Calculated properties

Within rev-vdW-DF2, Ir(MeCp)(cod) adsorbed on Ir(211) precovered with 7.7 CO per nm² (1.82 nm² cell, cod: 1,5-cyclooctadiene) (remark: this method missed its lab check on clean surfaces) is found to have a chemisorption or physisorption energy (negative if bound) of -1.37 eV.
Ti substituting for Ni at the Σ5 (210)[001] symmetric tilt grain boundary in fluorite NiSi2 (one solute atom per 1.30 nm²) was studied in PBEsol (remark: not checked against measurements; the cut leaves faces that lie above the crystal's plain ones), where its Rice-Wang ΔW_sep per solute, no solute migration to a better surface site after cleavage (< 0 embrittling) equals 0.31 eV.
Within optB88-vdW//rev-vdW-DF2, the reaction iPr-dad* → 2 CH3CH(CH3)NCH* on Al-terminated NiAl(100) (iPr-dad: 1,4-diisopropyl-1,4-diazabutadiene) (remark: not checked against measurements) is found to have a reaction energy with each species adsorbed separately of -0.98 eV.
an interstitial Sc impurity in carbon-doped silicon oxide (SiCOH) with 2 CH3 per 3 Si (charge state +1, averaged over cells) was studied in PBEsol on r²SCAN geometries (remark: not checked against measurements; the glass is a bond-switching model; an electronic state is unsure; a saddle is unconfirmed; a lower path may be missing), where its migration energy barrier to a distance of 10 Å, referenced to the lowest site equals 3.95 eV.
Within r²SCAN, hydrogen at an interstitial site in Rh [Fm-3m] (periodic simulation cell of 108 sites) (remark: not checked against measurements) is found to have a site preference ΔE = E(off-center H in V_Rh) − E(this configuration), with any replaced atom referenced to the bulk of 1.32 eV.
Within RPBE//rev-vdW-DF2, the reaction HF* → F* + H* on Al/Cu-terminated η2-CuAl(001) (axes b < c < a) is found to have an E_a from the adsorbed reactant of 0.13 eV and a TS energy vs. gas-phase reactant of -0.03 eV.
Intact adsorbed Zr(NMe2)4 on clean (-111)-oriented monoclinic ZrO2 surface (adsorbate coverage of 0.75 per nm²) was studied in r²SCAN on r²SCAN+rVV10 geometries (remark: at best metastable, as a reacted form is lower), where its ΔE_vac relative to the adsorbate-free surface equals -0.54 eV.
Within PBEsol on HSE06 geometries, the tellurium-vacancy pair (Te_As–V_Ga) in zinc-blende AsGa (charge -1, spin 1/2, about Cs symmetry, nucleus: Ga with 4 As at 2.45 to 2.48 Å, 2.45 Å from the atom with the most spin, mean of 2 alike) (remark: sensitive to the k-mesh) is found to have a spin density integrated over the atom's Voronoi cell of 0.018 electrons.
Within G0W0@ωB97X-D3(BJ)//ωB97X-D3(BJ), gaseous Y(NH2)(OEt)2 (name: amidodiethoxoyttrium) (remark: not checked against measurements) is found to have a binding energy of occupied level 7, counted from the highest, with levels of like energy grouped of 13.8 eV, a binding energy of occupied level 8, counted from the highest, with levels of like energy grouped of 15.0 eV, a binding energy of occupied level 9, counted from the highest, with levels of like energy grouped of 15.2 eV, a binding energy of occupied level 10, counted from the highest, with levels of like energy grouped of 15.7 eV, a binding energy of occupied level 11, counted from the highest, with levels of like energy grouped of 19.7 eV and a binding energy of occupied level 12, counted from the highest, with levels of like energy grouped of 23.4 eV.
Within r²SCAN molecular dynamics, one impact of a neutral 25 eV Ar atom on clean Si(100) surface with the p(2×2) buckled-dimer reconstruction (at 30° polar incidence onto a 0 K slab, trajectory passing 0.69 Å from Si at the top and 1.27 Å from Si 1.4 Å lower, depths measured from the host's highest atom, positive downward, negative above) (remark: one trajectory, not a mean) is found to have a rise in potential energy 51.6 fs into the simulation of 8.26 eV, a rise in potential energy 80.2 fs into the simulation of 10.66 eV, a rise in potential energy 143.5 fs into the simulation of 16.96 eV, a rise in potential energy 212.5 fs into the simulation of 15.10 eV, a rise in potential energy 260.5 fs into the simulation of 13.80 eV and a rise in potential energy 302.5 fs into the simulation of 12.25 eV.
Within r²SCAN + T-matrix and Boltzmann transport, a silver-on-gallium substitution in GaInO4Zn [R3m] (ordered crystal model, 1E20/cm3 uncharged defects, 300 K, relaxation-time approx.) (remark: this method missed its lab check; the real, disordered material conducts heat much less well) is found to have a 50% accumulation frequency of the lattice thermal conductivity of 1.3 THz and a mean free path below which phonons carry 50% of the heat of 230 nm.
Within r²SCAN, Au migration by the vacancy mechanism in MoN [Pnma] (on Mo's site, paired with a vacancy of Mo, axes b < c < a) (remark: not checked against measurements; the perfect host can distort, which makes this less sure; a structure wasn't relaxed in its final electronic state; activation energies built on it missed their lab check) is found to have an energy barrier for migration parallel to [010] of 3.33 eV, an upper limit of the migration energy within the (001) plane of 3.57 eV, an upper bound on the migration barrier for three-dimensional diffusion of 3.74 eV and a highest saddle-point energy for solute jumps, relative to the most stable solute–vacancy pair of 3.33 eV.